## WIrO5 (space group Amm2, orthorhombic), (010) facet, 7.8 Å film
PBE results
work function φ: 5.62 eV